formula, symmetry, case, method, ionization potential [eV]
Ca4PAsI2, C2/m, "(010) surface, 10.9 Å film", LDA, 3.53